{"formula": "α-cristobalite SiO2(101) with 4.9 single silanols per nm²", "case": "reaction O-Ni(C5H5)* + N2H4 → O-Ni(NHNH2)* + CpH (co-reactant's ligand exchange; following O-H* + NiCp2 → O-Ni(C5H5)* + CpH; the grafted Ni is bonded to one O of the surface), 1.63 nm² cell", "xc": "rev-vdW-DF2//r2SCAN+rVV10", "remark": "r2SCAN+rVV10 missed its lab check on barriers", "barrier height referenced to the adsorbed state [eV]": 1.74, "ETS relative to separated reactants [eV]": 0.69, "Eb,rev referenced to the adsorbed products [eV]": 0.18, "maximum uphill energy along the full pathway through desorption, from any state to any later one [eV]": 1.74}